When InGa2As2Sb (P3m1) is calculated with MACE-MPA-0 (machine-learned potential) (remark: without LO-TO splitting), the highest Γ-point phonon frequency is 225 1/cm.
When trigonal AlGaN₂ (P3m1) (uniaxially strained by -0.5% along [1-100]) is calculated with PBE (remark: without LO-TO splitting), the highest Γ-point phonon frequency is 685 1/cm.